First-principles data

Calculations on atomic O adsorbed on TiN(111), with a full layer of F in the places of the next N (coverage 1.08 per nm²) with RPBE (remark: an idealized termination; a bond of the surface opens) yield a shortest bond from adsorbate O to surface Ti of 1.95 Å. Calculations on a Si vacancy with added H near the interface of HfO2/SiO2 on Si0.75Ge0.25(001) strained to Si (3.1 Å into the Si0.75Ge0.25 from interface 1, the upper (001) face of Si0.75Ge0.25 against SiO2) with HSE06 (remark: one site in one model; shallow levels aren't counted; a charge that is stable in HSE06 wasn't tried in r2SCAN) yield a stable charge across the gap of Si0.75Ge0.25 of -4 e. Calculations on an O atom (bonded to 3 In and 1 Zn; 3.43 Å from the defect) at an O vacancy holding two H (charge +2; as one H on metal and a hydroxyl; the missing O was bonded to 1 In and 2 Ga; nearest metals Ga at 1.9 Å, Ga at 2.1 Å, In at 2.3 Å, Zn at 2.9 Å and Zn at 3.1 Å) in amorphous InGaZnO4 with r2SCAN (remark: not checked against measurements; a learned potential made the glass; includes a lasting rearrangement of the glass; without the cell's charged background, about 0.2 eV higher per unit of positive charge; with the core hole its sign may differ) yield an initial-state O 1s binding-energy shift (relative to its element's mean in the defect-free film) of -0.13 eV and an initial-state O 1s binding-energy shift (relative to the same atom without the defect) of 0.14 eV. Calculations on the loss of H⁺ from [Co(NH2OH)(H2O)5]²⁺ to form [Co(NH2OH)(OH)(H2O)4]⁺ in aqueous solution (ligand, in any protonation state: hydroxylamine) with LC-ωPBE-D3(BJ)/SMD//B3LYP-D4 with no outer waters and a literature proton hydration energy (remark: the same calculation in ωB97M-V/SMD missed its lab check; the method's mean absolute error on like measurements is 4.1 log units) yield a pKa at 25 °C of 6.7. With r²SCAN+rVV10, we obtain for H2O adsorbed on a full inhibitor layer of ethanol (bound by EtOH → C2H5O* + ½ H2; 5.9 per nm²) on clean Mo(110) (1.54 nm² cell) (remark: includes a rearrangement of the surface; the reference surface relaxed to a lower form) a shortest distance from the molecule's O to the surface's Mo of 2.25 Å, a shortest distance from the molecule's H to the surface's O of 1.36 Å, an elongation of the molecule's most stretched O-H bond on adsorption of 12 % and a net Bader charge of the adsorbed molecule of -0.01 e. With r²SCAN+rVV10, we obtain for pseudomorphic Ni on TiN(111), with a full layer of O in the places of the next N (remark: this method missed its lab check on wetting; an idealized termination) an energy per atom to add monolayer 1 from the unstrained bulk metal (negative if it wets) of 1.69 eV, an energy per atom to add monolayer 2 from the unstrained bulk metal of 0.44 eV, an energy per atom to add monolayer 3 from the unstrained bulk metal of 0.57 eV, a change in surface energy from the first monolayer, against the bulk metal of 3.50 J/m² and a binding energy per atom of the first monolayer against free atoms (positive if bound) of 3.16 eV. Calculations on a C atom (in C4H10AlO4; bonded to 3 H and C; one of 2 alike) of the adsorbed product of the step O-AlMe(OiPr)* + O3 → O-Al(OiPr)(CH2-OOOH)* (earlier: AlMe2(OiPr) monomer binds at O-H and loses Me as CH4) on (101)-oriented α-cristobalite SiO2 with a single-silanol surface concentration of 4.9 × 10¹⁴ cm⁻² (coverage 0.61 per nm²) with HSE06 ΔSCF on r²SCAN+rVV10 geometries (remark: not checked against measurements; the product may have lower forms) yield a core-level C 1s binding-energy shift (relative to C bonded to 3 H and C in gaseous AlMe2(OiPr)) of -0.32 eV. With PBEsol, we obtain for perovskite CaTiO3 with 3 Hf for Ti in 8 formula units (one quasi-random cell, stress-free, space group P1, pseudocubic axes a ≤ b ≤ c, single domain at 0 K and fixed strain) (remark: the same calculation in r2SCAN+rVV10 missed its lab check; the field probably drives it into or near another form; the cell is polar, so this may be a frozen ferroelectric's response; r2SCAN+rVV10 overestimates undoped CaTiO3's permittivity) a permittivity between fields of ±1 MV/cm (along a) of 91.6, a polarization induced by 1 MV/cm (along a, in the stiffer sense) of 5.43 μC/cm², an energy density stored at 1 MV/cm (along a, in the stiffer sense) of 2.58 J/cm³, a polarization induced by 1 MV/cm (along a, in the softer sense) of 10.61 μC/cm² and an energy density stored at 1 MV/cm (along a, in the softer sense) of 5.65 J/cm³. With r2SCAN, we obtain for off-center O on Al's site in Ni5Al3 in Cmmm (the 4j Al site, with the a axis shorter than b) (remark: not checked against measurements) a formation energy relative to that of O's most stable site (extreme Ni-rich limit, where a native defect costs no energy) of 1.33 eV, a formation energy relative to that of O's most stable site (extreme Al-rich limit, where a native defect costs no energy) of 2.23 eV and a formation energy relative to that of O's most stable site (chemical potentials midway between their two extremes) of 1.78 eV. With HSE06 (relaxed in HSE06), we obtain for V_O in a-In-Ga-Zn-O (In:Ga:Zn = 5:1:3) (168-atom sample no. 4, Fermi level at the conduction band minimum, against ½O2) (remark: a learned potential made the glass; not checked against measurements) a formation energy at the most stable site (charge 0) of 2.59 eV. Calculations on an O atom (bonded to 3 In; to 3 In and 1 Zn without the defect; 2.57 Å from the defect) at an O vacancy (charge +2; the missing O was bonded to 1 In, 1 Ga and 2 Zn; nearest metals Zn at 2.1 Å, In at 2.5 Å, Ga at 2.6 Å, Zn at 2.7 Å and Zn at 3.5 Å) in amorphous phase of In-Ga-Zn-O with 4:2:3 cation stoichiometry with r2SCAN (remark: not checked against measurements; a learned potential made the glass; includes a lasting rearrangement of the glass; without the cell's charged background, about 0.2 eV higher per unit of positive charge; with the core hole its sign may differ) yield an initial-state O 1s binding-energy shift (relative to its element's mean in the defect-free film) of 0.09 eV and an initial-state O 1s binding-energy shift (relative to the same atom without the defect) of 0.06 eV. With rev-vdW-DF2, we obtain for Ga-substitutional Sb in freestanding ML GaTe (remark: a lower bound, as the guest's own compounds aren't counted; not checked against measurements) a formation energy when neutral (Ga-rich, with Sb from solid Sb) of 1.69 eV and a formation energy when neutral (Te-rich, with Sb from solid Sb) of 1.11 eV. Calculations on Mg-Si co-doped wurtzite GaN with 8.33% Mg and 8.33% Si on the cation sites (stress-free, one quasi-random Ga40Mg4Si4N48 cell) with r²SCAN+rVV10 yield a mean Bader charge of Ga of 1.66 e, a mean Bader charge of Mg of 1.70 e, a mean Bader charge of Si of 3.13 e and a mean Bader charge of N of -1.79 e. Calculations on the aqueous conversion of [Sr(NH3)(H2O)8]²⁺ (tricapped trigonal prismatic, singlet) to [Sr(NH3)(H2O)7]²⁺ (square antiprismatic, singlet) (balanced by liquid water) with ωB97M-V/SMD//B3LYP-D4 with no outer waters (remark: not checked against measurements) yield a standard Gibbs energy change at 25 °C of -8.1 kJ/mol. With r2SCAN, we obtain for densified glassy SiO2 with a single Zn interstitial (charge +2, Fermi level at mid-gap, mean over cells' lowest sites) (remark: not checked against measurements; the glass is a bond-switching model) a solution energy (against bulk Zn) of 2.46 eV and a solution energy (against a free Zn atom) of 0.99 eV. Calculations on interstitial Cu in rutile TiO2 in P42/mnm with r²SCAN with HSE06 band edges (remark: a lower state may be missing) yield a zero phonon line (hole capture at charge +1) of 2.20 eV, a relaxation energy (hole capture at charge +1) of 1.02 eV, a mean phonon energy (hole capture at charge +1) of 51 meV, a classical barrier to nonradiative capture (hole capture at charge +1) of 0.34 eV and an emission width at 300 K (hole capture at charge +1) of 0.62 eV.